- L12 TiPt3 [Pm-3m], +1.2% biaxial strain in the (001) plane: DFT (LDA) density of states within about 0.2 eV of the Fermi level 0.418 states/eV per atom, mean Fermi velocity 2.557 10⁵ m/s